Calculated properties

| compound | case | method | remark | quadrupole coupling C_Q of ¹¹⁵In [MHz] |
|---|---|---|---|---|
| InGaZnO₄ quenched into the amorphous state at 270 K ps⁻¹ | In atom (bonded to 6 O; 3.49 Å from the defect) at an O vacancy holding two H (charge +2; as one H on metal and a hydroxyl; the missing O was bonded to 3 Zn; nearest metals Zn at 1.8 Å, Zn at 2.2 Å, Zn at 2.5 Å, Zn at 3.2 Å and In at 3.7 Å) | LAK on r2SCAN geometries | such values missed their lab check, which had only other elements; a learned potential made the glass | 154 |